First-principles data

We ran harmonic transition-state theory on rev-vdW-DF2 on the reaction CH3CH2OH* → CH2CH2OH* + H* on Ru(0001) precovered with 1.3 dmbd per nm² (1.59 nm² cell, dmbd: 2,3-dimethylbutadiene) (remark: this method missed its lab check on clean surfaces' barriers) and found that its 200 °C forward rate constant, log10(k/s⁻¹) is 6.4, its 300 °C forward rate constant, log10(k/s⁻¹) is 7.4, its 400 °C forward rate constant, log10(k/s⁻¹) is 8.1 and its log10 of the reverse reaction rate per site in s⁻¹ at unit coverages and 300 °C is 6.3.